1. CdMnTe₂ in Cm: vdW-DF-cx+U net magnetization 0.0 Bohr magnetons per atom
2. Fe3Cu4 in R3, on the lattice of Fe3Ni4: r2SCAN net magnetization 1.2 Bohr magnetons per atom
3. corundum-type V2O3 in R-3c, +1.12% shear strain between [0001] and [11-20]: r2SCAN net magnetization 0.8 Bohr magnetons per atom
4. Cu₄P₂O₉ in Pnma, in the unit cell of Ni₄P₂O₉: r2SCAN net magnetization 0.3 Bohr magnetons per atom